Calculated properties

| compound | case | method | remark | result |
|---|---|---|---|---|
| amorphous Si3N4 with 4.3 NH2 and 4.3 NH per nm² | reaction N-H* + SiHCl3 → N-SiHCl2* + HCl, 1.16 nm² cell, gas at 10 Pa | transition-state theory on rev-vdW-DF2//r²SCAN+rVV10 | this method missed its lab check on sticking probabilities; includes a surface proton's move; its edge-sharing tetrahedra may be unusually reactive; one patch of a glass that a learned potential made; the slab has a lower form | Arrhenius activation energy at 250 °C, relative to the adsorbed state 0.44 eV; log10 of the forward rate constant from the adsorbed state (s⁻¹) at 250 °C 8.5 |
| amorphous SiO$_2$ with 4.1 OH/nm² | reaction O-H* + Ru(EtCp)2 → O-Ru(EtCp)* + EtCpH (Ru(EtCp)2 = bis(ethylcyclopentadienyl)ruthenium) at a full inhibitor layer of tris(dimethylamino)(methyl)silane (bound by SiMe(NMe2)3 + H* → SiC5H15N2* + C2H7N; 1.4 per nm²), 1.45 nm² supercell, gas pressure 10 Pa | transition-state theory on r²SCAN+rVV10 | not checked against measurements; one patch of a glass that a learned potential made; the slab has a lower form; with estimated vibrations | Arrhenius activation energy at 250 °C, relative to the adsorbed state 2.44 eV; lg(A/s⁻¹) for the forward reaction of the adsorbed reactant, T = 250 °C 11.1; log10 of the forward rate constant from the adsorbed state (s⁻¹) at 250 °C -12.5; log10 k$_r$ (reverse reaction, k$_r$ in s⁻¹) at 250 °C 3.8; E$_a$,des of the gaseous product at 250 °C (Arrhenius) 1.57 eV; log10(A$_{des}$ / s⁻¹) for the gaseous product at 250 °C 17.7 |
| bare W(110) | reaction CH3O3S* + H2 → MeSO3H + H* at a full inhibitor layer of methanesulfonic acid (bound by MeSO3H → CH3SO3* + ½ H2; 6.1 per nm²), 1.48 nm² cell, gas at 10 Pa | transition-state theory on optB88-vdW//r²SCAN+rVV10 | r2SCAN+rVV10 missed its lab check on layers' densities and losses; a higher saddle may lie on the way | Arrhenius activation energy at 250 °C, relative to the adsorbed state 1.15 eV; log10 of the forward rate constant from the adsorbed state (s⁻¹) at 250 °C 0.0; log10 k$_r$ (reverse reaction, k$_r$ in s⁻¹) at 250 °C 10.1; log10 of the reaction probability per surface collision at 250 °C -12.7 |
| pristine Ru(0001) | reaction aniline → NHPh* + H* (by N-H scission), 1.01 nm² supercell, gas pressure 10 Pa | transition-state theory on rev-vdW-DF2//r²SCAN+rVV10 | this method missed its lab check on sticking probabilities; with estimated vibrations | Arrhenius activation energy at 250 °C, relative to the adsorbed state 0.73 eV; log10 of the forward rate constant from the adsorbed state (s⁻¹) at 250 °C 6.3; log10 k$_r$ (reverse reaction, k$_r$ in s⁻¹) at 250 °C 5.2; log10 of the reaction probability per surface collision at 250 °C 0.0 |
| clean TiN(100) surface | reaction [C4H9S]* + Ru(C6H6)(chd) → [C4H9S]Ru(C6H6)* + chd (Ru(C6H6)(chd) = (benzene)(1,3-cyclohexadiene)ruthenium) at a full inhibitor layer of butanethiol (bound by BuSH → C4H9S* + ½ H2; 5.6 per nm²), less one molecule per cell,, 1.78 nm² supercell, gas pressure 10 Pa | transition-state theory on rev-vdW-DF2//r²SCAN+rVV10 | not checked against measurements; a higher saddle may lie on the way; from a constrained structure, not a true saddle; the reference layer relaxed to a lower form; with estimated vibrations | Arrhenius activation energy at 250 °C, relative to the adsorbed state 4.34 eV; log10 of the forward rate constant from the adsorbed state (s⁻¹) at 250 °C -28.8; log10 of the reaction probability per surface collision at 250 °C -42.5 |
| amorphous Al2O3 with 7.2 OH per nm² | reaction Mo(cht)(CO)3 → Mo(cht)(CO)2* + CO (Mo(cht)(CO)3 = tricarbonyl(cycloheptatriene)molybdenum) at a full inhibitor layer of (dimethylamino)trimethylsilane (bound by SiMe3(NMe2) + H* → SiC3H9* + C2H7N; 2.7 per nm²), 1.11 nm² cell, gas at 10 Pa | transition-state theory on optB88-vdW//r²SCAN+rVV10 | not checked against measurements; a spectator ligand has slipped on or left its metal; one patch of a glass that a learned potential made; the slab has a lower form; with estimated vibrations | Arrhenius activation energy at 250 °C, relative to the adsorbed state 2.32 eV; log10 of the forward rate constant from the adsorbed state (s⁻¹) at 250 °C -10.5; log10 k$_r$ (reverse reaction, k$_r$ in s⁻¹) at 250 °C 8.6; log10 of the reaction probability per surface collision at 250 °C -19.8 |